According to PBEsol, Gd substituting for Y in YCu2O4 in I41/a (1 in 4) has a substitutional energy of 0.3 eV. According to r2SCAN+D3(BJ), Bi on the Sn site in SnTiNb$_2$S$_8$ in C2 (1-in-4 replacement) has a substitutional energy of 0.7 eV. At the vdW-DF3-opt1 level, Nb on the Zr site in Zr$_2$Br$_5$Cl in Amm2 (1-in-8 replacement) shows a substitutional energy of 2.3 eV. At the rSCAN level, Ag on the Mg site in MgPt$_5$As in P4/mmm (1-in-4 replacement) (remark: doubtful: it includes the strain energy of another functional's geometry) shows a substitutional energy of 3.0 eV. At the PBEsol level, Y substituting for Zr in a sheet of ZrPtSSe3 (1 in 6) shows a substitutional energy of 0.3 eV. According to r2SCAN+D3(BJ), P on the O site (site 1 of 4) in Ba$_4$Ru$_3$O$_{10}$ in Cmce (1-in-20 replacement) (remark: doubtful: it includes the strain energy of another functional's geometry) has a substitutional energy of 4.5 eV. At the PBEsol level, P on the Se site in Ba$_4$SbSe$_2$Br in I4/mmm (1-in-8 replacement) shows a substitutional energy of 2.6 eV. At the PBEsol level, Hf on the Lu site in Sr$_2$LuBiO$_6$ in P2$_1$/c (1-in-4 replacement) shows a substitutional energy of -0.6 eV. According to r2SCAN, Pb on the In site in NbIn in I4/mmm (1-in-12 replacement) has a substitutional energy of 0.4 eV. According to TM, Ag on the Ti site in TiTaAl$_4$ in Cmcm (1-in-6 replacement) (remark: doubtful: it includes the strain energy of another functional's geometry) has a substitutional energy of 1.8 eV. At the PBEsol level, S substituting for O (next to 1 Mn) in Sr4RuMnO8 in Cmmm (1 in 16) (remark: not the ground state) shows a substitutional energy of 2.4 eV. According to HSE06, Bi on the Te site (site 1 of 3) in MgTe in R3m (1-in-21 replacement) has a substitutional energy of 2.9 eV. At the vdW-DF2 level, Ru on the Co site in Hf$_4$CoBi$_2$ in C2/c (1-in-4 replacement) (remark: doubtful: it includes the strain energy of another functional's geometry) shows a substitutional energy of -0.3 eV. According to HSE06, Ti substituting for Ta in CuTa2O6 in Imm2 (1 in 8) has a substitutional energy of 2.1 eV. According to AM05, Br substituting for C in Nb2AlC MAX phase in P63/mmc (1 in 8) (remark: doubtful: it includes the strain energy of another functional's geometry) has a substitutional energy of 5.7 eV. At the MS-PBEl level, In on the Zn site in BaAuZn$_2$Si in I4mm (1-in-10 replacement) (remark: doubtful: it includes the strain energy of another functional's geometry) shows a substitutional energy of -0.1 eV.